## gaseous Ta(NtBu)(OH)3⁻, doublet, anion of: (tert-butylimido)trihydroxotantalum
ωB97X-D3(BJ) results
remark: the ion is at best metastable
zero-point energy: 4.483 eV

## tetragonal Hf0.5Zr0.5O2 (P42/nmc) with cation sites 3.12% occupied by Si and O sites 1.56% vacant, uncompensated, stress-free, one quasi-random Zr16Hf15SiO63 cell
LDA results
remark: the same calculation in r2SCAN+rVV10 missed its lab check; functionals disagree widely
mean static permittivity (at fixed strain): 36.8
lowest principal static permittivity (at fixed strain): 23.3
middle principal static permittivity (at fixed strain): 42.9
highest principal static permittivity (at fixed strain): 44.3

## h-BN-like Al0.75Sc0.25N with 8.33% La substitution on the cation sublattice, layers constrained to be planar, clamped to the wurtzite phase's (0001) plane at -1% biaxial strain, one quasi-random Al32Sc12La4N48 cell
r2SCAN results
remark: not checked against measurements
lattice constant a: 3.263 Å
lattice constant c: 4.855 Å

## third intermediate in the aqueous cleavage of the Si-O bond of SiF3-OB(OH)2 (a cluster model of borosilicate glass) by HF2⁻, 3 further explicit waters, etchant at 1 mol/L, associative path; at this point: adduct
ωB97M-V/SMD//B3LYP-D4 results
Si-O Wiberg bond order (bond to the leaving group): 0.33
intrinsic atomic orbital charge on the central Si: 2.00 e
intrinsic atomic orbital charge on the leaving O: -0.71 e

## Ni grown pseudomorphically on TiN(111), with O filling all sites of the next N layer
rev-vdW-DF2 results
remark: the same calculation in r2SCAN+rVV10 missed its lab check on wetting; the program warned about an electronic state; an idealized termination
binding energy per atom of the first monolayer against free atoms (positive if bound): 3.13 eV

## SiO2 on Si(001), Si dangling bond (backed by three Si, a model of the Pb1 centre) near the interface, 0.6 Å into the Si from interface 2, total charge 0, reaction: Si-H + HF → Si-F + H2
r2SCAN results
remark: one path at one site in one model; the products have a lower arrangement; not checked against measurements
reverse barrier: 1.95 eV
reaction energy (final less initial state): -0.43 eV

## GeSi3 [P-4m2, tetragonal], beryllium atom occupying a germanium lattice site, an ordered alloy, with the pure elements as reservoirs
rev-vdW-DF2 with HSE06 band edges results
remark: not checked against measurements
formation energy with Fermi level in mid gap: 1.45 eV
most stable charge with Fermi level in mid gap: -2 e

## H_O in a-InGaO (In:Ga = 2:1), mean over 3 sites with 1 In + 2 Ga around the site
HSE06 results
remark: a learned potential made the glass; not checked against measurements; the RPA puts such levels lower in energy; leaves out sites that trap nothing; some of its traps are shallow in r2SCAN, and may ionise in a larger cell
transition level below conduction band (+1/-1): -1.13 eV
transition level below conduction band (+1/-1, after any downhill hop at each charge): -1.26 eV

## Ti2InC [P63/mmc]
r2SCAN results
remark: not checked against measurements
squared Drude plasma energy (along a): 18.0 eV²
squared Drude plasma energy (along c): 3.30 eV²

## an isolated pair of neutral Ni and Te atoms, lowest electronic state found, relative to the separate atoms
scalar-relativistic ωB97M-V results
remark: not checked against measurements
interaction energy (0.3 Å apart): 8983.1 eV
interaction energy (0.35 Å apart): 6040.6 eV
interaction energy (0.4 Å apart): 4233.1 eV
interaction energy (0.45 Å apart): 3028.4 eV
interaction energy (0.5 Å apart): 2157.4 eV
interaction energy (0.6 Å apart): 1156.1 eV

## methylated amorphous SiO2 (a model of SiOCH), with 2.8 Si-CH3 and 1.4 OH per nm², reaction O-H* + Hf(NO3)4 → O-Hf(NO3)3* + HNO3, 1.45 nm² cell
optB88-vdW//r2SCAN+rVV10 results
remark: r2SCAN+rVV10 missed its lab check on barriers; one patch of a glass that a learned potential made; the saddle covers only an earlier part of the step; the slab may have a lower form
activation barrier (from the adsorbed state): 0.41 eV
transition-state energy (relative to the separated reactants): -0.78 eV

## scission of surface-bound Hf(NH)Cl3 into surface-bound HfCl3 and NH on the Hf/N termination of HfN(100)
harmonic transition-state theory on RPBE//rev-vdW-DF2 results
remark: the program warned about an electronic state; only an estimate, as no saddle converged
log10 of the backward rate constant in s⁻¹ (300 °C, per site at unit coverages): 7.7

## ferroelectric lithium tantalate, gallium atom occupying a lithium lattice site
DD-RSH-CAM results
remark: a further charge may be stable
highest stable charge: 2 e
lowest stable charge: 0.00 e

## reaction Al(CH3CH(CH2)CH3)3Cl* + Ti(CH3)Cl2* → Al(CH3CH(CH2)CH3)2Cl* + Ti(CH3CH(CH2)CH3)(CH3)Cl2* on Al-terminated γ-TiAl(110)
r2SCAN+rVV10//rev-vdW-DF2 results
remark: this method puts whole depositions too far uphill; the energy of spin polarization is rev-vdW-DF2's; the slab's lower magnetic state isn't used
reaction energy (each species adsorbed separately): -0.78 eV

## amorphous Ga-Zn mixed oxide with a molar Ga-to-Zn ratio of 1:2, Zn atom (bonded to 4 O at 1.91 to 2.07 Å), defect-free, quenched sample 2
r2SCAN results
remark: such values missed their lab check; a learned potential made the glass
quadrupole coupling C_Q of ⁶⁷Zn: -20.4 MHz
field-gradient asymmetry η: 0.73

## the gas-phase oxidative addition Ir(acac)(CO)2 + CH4 → IrH(acac)(CH3)(CO)2, acac: acetylacetonate
ωB97X-D3(BJ) results
Hirshfeld charge on the Ir in the first reactant: 0.09 e
C-H distance (reacting bond in the second reactant): 1.10 Å
C-H Mayer bond order (reacting bond in the second reactant): 1.00
Hirshfeld charge on the C in the second reactant: -0.17 e

## gas-phase dissociation MoO2(OEt)⁻ → MoO(OEt) + O⁻
ωB97M-V//ωB97X-D3(BJ) results
remark: not checked against measurements
dissociation energy at 0 K: 6.63 eV

## perovskite superlattice with SrTiO3 and SrHfO3 layered parallel to the (111) plane, 3 and 1 cation planes in turn, stress-free, space group P-1, pseudocubic axes a ≤ b ≤ c
PBEsol results
remark: the same calculation in PBEsol on the r2SCAN+rVV10 structure missed its lab check
optical permittivity along a: 5.75
optical permittivity along b: 5.72
optical permittivity along c: 5.76

## low-density a-InGaZnO4 (ρ = 4.75 g/cm³), O atom (neighbours Ga at 1.92 Å (which has 4 O), In at 2.19 Å (5 O), In at 2.23 Å (5 O), Zn at 2.23 Å (4 O); 3.85 Å from the defect) at an O vacancy (charge 0; the missing O was bonded to 2 Ga and 1 Zn; nearest metals Ga at 2.1 Å, Ga at 2.4 Å, Zn at 2.6 Å, In at 3.6 Å and In at 3.6 Å)
r2SCAN with a full core hole results
remark: such values missed their lab check; a learned potential made the glass
shift of the onset of the O K-edge absorption (relative to the same atom without the defect): 0.11 eV
shift of the centroid of the O K-edge absorption (relative to the same atom without the defect): -0.01 eV

## clean (110) surface of RuAl, C atom (in C10H9Ru; bonded to H and 2 C, and to 2 Ru of the surface) of reacted RuCp2 (split into C10H9Ru (on Al and Ru) and H (on Ru)), coverage 1.00 per nm²
PBEsol ΔSCF on r2SCAN+rVV10 geometries results
remark: not checked against measurements; other products may be lower
core-level C 1s binding-energy shift (relative to C bonded to H, 2 C and Ru in gaseous RuCp2, after adding the adsorbate-free surface's work function): -0.59 eV

## YAl3N4 [Cm, monoclinic], zinc atom occupying an aluminum lattice site, an ordered alloy, on the 2a site with 4 N neighbours at a mean 1.96 Å
DD-RSH-CAM results
remark: this charge state isn't settled
distance from the Zn atom to its nearest neighbour, N (charge +3): 1.92 Å
displacement of the Zn atom from the lattice site (charge +3): 0.73 Å
distance from the Zn atom to its nearest neighbour, N (charge 0): 2.05 Å
displacement of the Zn atom from the lattice site (charge 0): 0.16 Å
distance from the Zn atom to its nearest neighbour, N (charge -1): 2.09 Å
displacement of the Zn atom from the lattice site (charge -1): 0.04 Å

## bare Ru(0001), HfCl4 adsorbed on a full inhibitor layer of ethanol (bound by EtOH → C2H5O* + ½ H2; 5.7 per nm²), less one molecule per cell,, 1.57 nm² cell
optB88-vdW//r2SCAN+rVV10 results
remark: not checked against measurements; the inhibitors move aside, over an unknown barrier
molecular adsorption energy (negative if bound): -2.28 eV

## gas-phase dissociative electron attachment e⁻ + Mo(NtBu)(OH) → Mo(NtBu) + OH⁻
ωB97M-V//ωB97X-D3(BJ) results
remark: not checked against measurements; a ground state's spin is unsure
thermochemical threshold energy at 0 K: 3.32 eV

## TiO2 in the rutile structure, (110) film strained 25% of the way to the lattice of RuO2, space group Cmmm, the ideal rutile cell's axes a ≤ b
LDA results
remark: the same calculation in PBEsol on the r2SCAN+rVV10 structure missed its lab check
optical permittivity along a: 7.56
optical permittivity along b: 7.56
optical permittivity along c: 8.89